Computed values

1. Bi<sub>3</sub>Pd<sub>2</sub>Zr<sub>4</sub>Sb<sub>3</sub> (space group Fmm2): hybrid DFT (HSE06) (remark: doubtful: it includes the strain energy of another functional's geometry) ΔH<sub>mix</sub> relative to Zr<sub>2</sub>PdSb<sub>3</sub> (P-4m2) and Zr<sub>2</sub>PdBi<sub>3</sub> (P-4m2) 23.31 meV/atom
2. Zr4Pd2BiSb5 (space group I-42m): hybrid DFT (HSE06) (remark: doubtful: it includes the strain energy of another functional's geometry) ΔH<sub>mix</sub> relative to Zr<sub>2</sub>PdSb<sub>3</sub> (P-4m2) and Zr<sub>2</sub>PdBi<sub>3</sub> (P-4m2) 15.46 meV/atom